Simulation summary

Ag₇Mn in P1̄ was studied in PBEsol, where its theoretical electronic band gap equals 0.00 eV. The (010) face of N₂S₂Sr₅ in C2/m (4.9-Å-thick slab) was studied in HISS, where its theoretical electronic band gap equals 1.95 eV. Within r²SCAN+rVV10, Cd₂Ge₄Mn₃Re₃ in Cmmm is found to have a theoretical electronic band gap of 0.00 eV. The (110) face of BaPdSb₂Zn in P4/nmm (9.5-Å-thick slab) was studied in HSE03+SOC, where its theoretical electronic band gap equals 0.00 eV. Within HSE06, the (001) face of CoSiZr in Pnma (10.6-Å-thick slab) is found to have a theoretical electronic band gap of 0.00 eV. Within LDA (VWN), a sheet of Mg2Al2S2Se3 in P-3m1 (2 layers) is found to have a theoretical electronic band gap of 1.41 eV. Within HSE06, Ga₆LaNi₃Pt in Amm2 is found to have a theoretical electronic band gap of 0.00 eV. The (010) surface of Sc4ZrN5 in Immm (4.5 Å film) was studied in HSE06, where its theoretical electronic band gap equals 0.00 eV. Hg₃STe₂ in Cmc2₁ was studied in r²SCAN+SOC, where its theoretical electronic band gap equals 0.00 eV. Within HSE12s, the (100) face of Ga₂MgSrZn in I4̄m2 (6.5-Å-thick slab) is found to have a theoretical electronic band gap of 0.00 eV. The (100) face of Cu₂MgZn₄ in I4/mmm (9.5-Å-thick slab) was studied in HSE12s, where its theoretical electronic band gap equals 0.00 eV. Within PBEsol, TaAu5 in P4/mmm is found to have a theoretical electronic band gap of 0.00 eV. Within r²SCAN+SOC, the (101̄1) face of Ag₂Pt₃ in R3̄m (7.2-Å-thick slab) is found to have a theoretical electronic band gap of 0.00 eV. Within PBEsol, the (110) face of CLa₅S₄ in I4/m (19.3-Å-thick slab) is found to have a theoretical electronic band gap of 0.00 eV. The (0001) face of In₃ScTi₃ in P6₃/m (7.0-Å-thick slab) was studied in HISS, where its theoretical electronic band gap equals 0.00 eV. The (010) face of As₂NNi₂Sr₂ in C2/m (9.9-Å-thick slab) was studied in HSE06, where its theoretical electronic band gap equals 0.00 eV. Mg2Si2PAs3 in P1 was studied in HSE06, where its theoretical electronic band gap equals 1.85 eV. Within r2SCAN, the (101) face of AsCu₄ in I4/m (9.3-Å-thick slab) is found to have a theoretical electronic band gap of 0.00 eV. Within HSE06+D3(BJ), Hf₃Te₈V in R3̄m is found to have a theoretical electronic band gap of 0.00 eV. Within r²SCAN+rVV10, the (100) surface of VPd7 in I4/mmm (7.7 Å film) is found to have a theoretical electronic band gap of 0.00 eV. Measurements on AlCaSi (phase not stated) find a band gap of 0 eV (a metal, no gap). AlCaSi in I4₁md was studied in HSE06, where its theoretical electronic band gap equals 0.00 eV. Within HSE06, the (112̄0) face of C₂NbTa₂W in P3m1 (9.3-Å-thick slab) is found to have a theoretical electronic band gap of 0.00 eV. Within MVS, the (111) surface of Cu3Zn in Pm-3m (8.4 Å film) is found to have a theoretical electronic band gap of 0.00 eV. Within r²SCAN+rVV10, the (11-20) surface of NiAgCu2Al6 in P3m1 (4.1 Å film) is found to have a theoretical electronic band gap of 0.00 eV. FeIr₂Ti₃ in P4/mmm was studied in r²SCAN+SOC, where its theoretical electronic band gap equals 0.00 eV. Within PBEsol, the (010) face of Fe₂Pd₅Pt₂ in C2/m (7.6-Å-thick slab) is found to have a theoretical electronic band gap of 0.00 eV. Within LDA, the (112̄0) face of AlAuTi in P6₃/mmc (6.6-Å-thick slab) is found to have a theoretical electronic band gap of 0.00 eV. Within HSE06, the (010) surface of Ca2LaTaO6 in C2/m (8.8 Å film) (remark: doubtful: the cells may differ in a second way, such as a distortion that only some of them made, so their differences needn't come from the stated change) is found to have a theoretical electronic band gap of 3.70 eV. The (001) surface of BaPtAl2 in Cmcm (11.0 Å film) was studied in HSE06, where its theoretical electronic band gap equals 0.00 eV. As₂CdCs₂K₂ in R3̄m was studied in HSE06, where its theoretical electronic band gap equals 1.16 eV. Within evGW0@r²SCAN, ordered Hf₀.₅Zr₀.₅SeH₂ in Pm is found to have a theoretical electronic band gap of 1.32 eV. The (100) surface of Cs3VO2S2 in Imm2 (13.0 Å film) was studied in HISS, where its theoretical electronic band gap equals 3.59 eV.